Formula & Space group & System & Functional & Valence band maximum below the vacuum level [eV] \\
\hline
thallium antimony ditelluride (TlSbTe2) & R-3m & (11-20) surface plane, 9.0 Å slab & DFT (PBE) & 4.60 \\
TaNbAsP & Imm2 & (010) surface plane, 3.4 Å slab & vdW-DF-cx & 4.97 \\